Ca<sub>2</sub>Cu<sub>2</sub>ZrS<sub>5</sub> in C2/m, No. 12 by r2SCAN meta-GGA -> single-crystal elastic constant C11 111 GPa, single-crystal elastic constant C12 42.6 GPa, single-crystal elastic constant C13 45.8 GPa, single-crystal elastic constant C22 160 GPa, single-crystal elastic constant C23 33.1 GPa, single-crystal elastic constant C33 84.4 GPa
NbMo<sub>8</sub> in I4/mmm, No. 139 by r2SCAN meta-GGA -> single-crystal elastic constant C11 474 GPa, single-crystal elastic constant C12 154 GPa, single-crystal elastic constant C13 153 GPa, single-crystal elastic constant C33 476 GPa, single-crystal elastic constant C44 98.1 GPa, single-crystal elastic constant C66 102 GPa
CaLa<sub>3</sub>Y<sub>3</sub> in P-1, No. 2 by r2SCAN meta-GGA -> single-crystal elastic constant C24 -2.4 GPa, single-crystal elastic constant C25 0.1 GPa, single-crystal elastic constant C26 -0.8 GPa, single-crystal elastic constant C34 -1.5 GPa, single-crystal elastic constant C35 -0.9 GPa, single-crystal elastic constant C36 1.2 GPa
ordered Hf<sub>0.75</sub>Ti<sub>0.25</sub>O<sub>2</sub> in P-1, No. 2 by r2SCAN meta-GGA -> single-crystal elastic constant C44 81.3 GPa, single-crystal elastic constant C55 115 GPa, single-crystal elastic constant C66 84.1 GPa, single-crystal elastic constant C14 18.1 GPa, single-crystal elastic constant C15 18.6 GPa, single-crystal elastic constant C16 36.1 GPa
Sc<sub>2</sub>PdGa in P4/mmm, No. 123 by r2SCAN meta-GGA -> single-crystal elastic constant C11 143 GPa, single-crystal elastic constant C12 84.7 GPa, single-crystal elastic constant C13 79.9 GPa, single-crystal elastic constant C33 132 GPa, single-crystal elastic constant C44 57.1 GPa, single-crystal elastic constant C66 60.1 GPa
Sc<sub>4</sub>GaSe<sub>2</sub>S in P2/m, No. 10 by r2SCAN meta-GGA -> single-crystal elastic constant C44 67.7 GPa, single-crystal elastic constant C55 65.9 GPa, single-crystal elastic constant C66 54.7 GPa, single-crystal elastic constant C15 -15.2 GPa, single-crystal elastic constant C25 20.6 GPa, single-crystal elastic constant C35 2.1 GPa
KLa<sub>2</sub>NbO<sub>6</sub> in C2/m, No. 12 by r2SCAN meta-GGA -> single-crystal elastic constant C44 43.5 GPa, single-crystal elastic constant C55 38.6 GPa, single-crystal elastic constant C66 35.5 GPa, single-crystal elastic constant C15 3.1 GPa, single-crystal elastic constant C25 -4.3 GPa, single-crystal elastic constant C35 3.2 GPa
Ti<sub>2</sub>Co<sub>3</sub>Ni<sub>3</sub> in Pmmm, No. 47 by r2SCAN meta-GGA -> single-crystal elastic constant C44 148 GPa, single-crystal elastic constant C55 146 GPa, single-crystal elastic constant C66 160 GPa
MnPd4Au in Cmmm by r2SCAN meta-GGA -> single-crystal elastic constant C11 202 GPa, single-crystal elastic constant C12 146 GPa, single-crystal elastic constant C13 141 GPa, single-crystal elastic constant C22 208 GPa, single-crystal elastic constant C23 149 GPa, single-crystal elastic constant C33 201 GPa
K<sub>3</sub>NaMo<sub>2</sub>O<sub>8</sub> in C2/c, No. 15 by r2SCAN meta-GGA -> single-crystal elastic constant C46 3.3 GPa
AgPt<sub>2</sub>S<sub>4</sub> in P2/m, No. 10 by r2SCAN meta-GGA -> single-crystal elastic constant C44 28.9 GPa, single-crystal elastic constant C55 22.5 GPa, single-crystal elastic constant C66 34.5 GPa, single-crystal elastic constant C15 -1.7 GPa, single-crystal elastic constant C25 -2.3 GPa, single-crystal elastic constant C35 2.4 GPa
Cu<sub>3</sub>F<sub>8</sub> in P2<sub>1</sub>/c, No. 14 by r2SCAN meta-GGA -> single-crystal elastic constant C44 44.2 GPa, single-crystal elastic constant C55 34.5 GPa, single-crystal elastic constant C66 15.3 GPa, single-crystal elastic constant C15 -0.2 GPa, single-crystal elastic constant C25 -3.6 GPa, single-crystal elastic constant C35 8.9 GPa